diamond (C), copper on a lattice site, q = -1, S = 2/2, without phonon–carrier scattering, n_def = 1×10²⁰ cm⁻³; r²SCAN + T-matrix and Boltzmann transport (remark: this method missed its lab check on dopants that give free carriers; leaves out scattering by the defect's spin or reorientation; rough, as its spin state depends on the k-points); reduction in lattice thermal conductivity at 300 K 82 %; increase in thermal resistivity at 300 K 1.9 m K/kW
3C-SiC, iron on the carbon site, defect charge +1, 1 unpaired spin, Fe shifted off its lattice site, akin to an interstitial-vacancy complex, no phonon scattering by electrons or holes, 1E20 defects/cc; PBEsol (partly with r²SCAN force constants) + T-matrix and Boltzmann transport (remark: the same calculation in r2SCAN missed its lab check on dopants that give free carriers; the defect's scattering is probably a little low; leaves out scattering by the defect's spin or reorientation; may not be converged in the phonon mesh; from a small supercell, whose images affect the defect strongly; rough, as it relaxed to another structure than r2SCAN's; that move may be an artifact of one k-point; sensitive to a small gap between the defect's levels); reduction in lattice thermal conductivity at 300 K 69 %; increase in thermal resistivity at 300 K 4.5 m K/kW
cubic BAs (F-43m), C on B's site, charge +1, no free-carrier scattering, 1e20 defects/cm³; HSE06 (partly with r²SCAN force constants) + T-matrix and Boltzmann transport (remark: the same calculation in r2SCAN missed its lab check on dopants that give free carriers); reduction in lattice thermal conductivity at 300 K 53 %; increase in thermal resistivity at 300 K 0.70 m K/kW